DFT results

| Crystal | Space group | Theory | Remark | Magnetic moment [μB/atom] |
|---|---|---|---|---|
| orthorhombic intermetallic Pt$_2$In$_5$ | Cmcm | GGA-PBE | - | 0.00 |
| orthorhombic intermetallic LaPd$_2$Al | Pnma | r²SCAN | - | 0.00 |
| Ni7B2 | C2/c | r²SCAN | the magnetic order is undecided | 0.07 |
| monoclinic Rb$_5$GdO$_4$ (rubidium gadolinium oxide) | P2$_1$/m | r²SCAN | the magnetic order is undecided | 0.70 |
| hexagonal intermetallic YCuSn | P6$_3$mc | r²SCAN | - | 0.00 |
| tetragonal Pb$_2$OF$_2$ | P4$_2$/nmc | r²SCAN | - | 0.00 |
| rhombohedral gallium oxyhydroxide | R3m | r²SCAN | - | 0.00 |
| 211 MAX phase vanadium aluminum carbide | - | r2SCAN+rVV10 | - | 0.00 |
| Ag3AsS3 | R3c | r2SCAN+rVV10 | - | 0.00 |
| chalcopyrite silver aluminium selenide | I$\bar{4}$2d | r2SCAN+rVV10 | - | 0.00 |
| glaserite-type Rb$_3$YV$_2$O$_8$ | - | r²SCAN | - | 0.00 |
| monoclinic Sr$_2$Pb$_5$O$_{12}$ (strontium lead oxide) | C2/m | r2SCAN+rVV10 | - | 0.00 |
| orthorhombic intermetallic Sc$_2$Zr$_3$IrPt$_2$ | Cmcm | r²SCAN | - | 0.00 |
| rhombohedral intermetallic Pd$_5$Ga$_7$ | R$\bar{3}$m | r²SCAN | - | 0.00 |
| trigonal lithium hexafluoroplatinate(IV) | P312 | r²SCAN | - | 0.00 |
| orthorhombic MgZn$_2$N$_2$ (magnesium zinc nitride) | Pmna | r²SCAN | - | 0.00 |
| tetragonal intermetallic ReRh$_2$Pt | P4mm | r²SCAN | the magnetic order is undecided | 0.08 |
| hexagonal vanadium diboride | - | r²SCAN | - | 0.00 |
| monoclinic Sr$_2$BiCuO$_6$ (strontium bismuth copper oxide) | C2/m | r²SCAN | - | 0.00 |
| LiPbI3 | P3m1 | r2SCAN+rVV10 | - | 0.00 |
| 3C-gallium phosphide | - | r2SCAN+rVV10 | - | 0.00 |
| cubic SrHfO3 | Pm-3m | r²SCAN | - | 0.00 |
| C15 Laves phase BaPd$_2$ | Fd$\bar{3}$m | GGA-PBE | - | 0.00 |
| orthorhombic lutetium oxyhydroxide | Pmn2$_1$ | r²SCAN | - | 0.00 |